1. Mg3NiPd2Ga3 in P-62m: PBEsol (remark: doubtful) electronic density of states near the Fermi level (within about 0.4 eV) 0.396 states/eV per atom
2. UFe8Al4 in I4/mmm, Co incorporated on the Fe sublattice (site 2 of 2), 6.25% Co: PBEsol (remark: doubtful: differences from other cells or methods may come from unequal k-meshes, smearings or other settings) ΔV_atom/V_atom -0.111 %
3. BeZnTeS in Cm: r2SCAN calculated VBM–CBM gap 2.05 eV
4. Tl2SeCl2Br4 in I4/m, (1 0 1) surface, 11.6 Å film: LDA CBM depth below vacuum 4.94 eV